Simulation summary

## Pb₅Ta₄O₁₅ (lead tantalum oxide) (No. 164), (0001) facet, slab: large
the study of adsorption in HSE06 (starting from r2SCAN's structures) results
E_ads of OH (HSE06): 2.54 eV

## potassium bismuthate(0001) surface (No. 148), slab: large
the study of adsorption in HSE06 (starting from r2SCAN's structures) results
E_ads of OH (HSE06): 2.47 eV

## cubic scandium oxide(111) surface (No. 206), slab: large
the study of adsorption in HSE06 (starting from r2SCAN's structures) results
E_ads of OH (HSE06): 1.30 eV

## chromium molybdate(100) surface (No. 60), slab: large
the study of adsorption in HSE06 (starting from r2SCAN's structures) results
E_ads of OH (HSE06): 1.25 eV

## Mn₂TiO₅ (manganese titanium oxide) (No. 2), (012̄) facet
the study of adsorption in HSE06 (starting from r2SCAN's structures) results
E_ads of OH (HSE06): 0.04 eV

## HP-bismuth oxide(101̄0) surface
the study of adsorption in HSE06 (starting from r2SCAN's structures) results
E_ads of OH (HSE06): 1.60 eV

## MnGaO₃ (manganese gallium oxide) (No. 2), (001) facet, slab: large
the study of adsorption in HSE06 (starting from r2SCAN's structures) results
E_ads of OH (HSE06): 1.52 eV

## ilmenite NaBiO3 (R-3), (0001) surface, slab: large
the study of adsorption in HSE06 (starting from r2SCAN's structures) results
E_ads of OH (HSE06): 2.48 eV